Computed values

Within rVV10, As<sub>2</sub>OS<sub>2</sub> (Cmc2<sub>1</sub>) is found to have a calculated VBM–CBM gap of 1.20 eV.
TaGa (Cmcm) was studied in HSE06, where its volume equals 16.2 Å³ per atom.
Rb<sub>2</sub>CuAgZn<sub>2</sub>Se<sub>4</sub> (C2/m) (uniaxially strained by -0.8% along [100]) was studied in MACE-MPA-0+D3(BJ) (machine-learned potential), where its strain energy E<sub>s</sub> equals 0.182 meV per atom and its tension-positive uniaxial stress equals -0.280 GPa.
YSc<sub>3</sub>In<sub>2</sub>N<sub>6</sub> (P3m1) was studied in r2SCAN, where its formation energy from the elements equals -1.40 eV/atom.
Within rMS-RPBEl, Ta<sub>2</sub>NbRu (Fm-3m) is found to have a volume of 16.5 Å³ per atom.
Within PBEsol, Ag<sub>3</sub>AuTeSe (R3) is found to have a volume of 22.8 Å³ per atom.
In2Al5As4Sb3 (R3m) was studied in SCAN+rVV10 (remark: doubtful: it includes the strain energy of another functional's geometry), where its formation energy from the elements equals -0.31 eV/atom.
Cs2Pb2I5Br (Amm2) was studied in PBEsol, where its directionally averaged hole effective mass (harmonic mean) equals 0.200 m_e and its highest Γ-point phonon frequency of the simulation cell equals 125.3 cm⁻¹.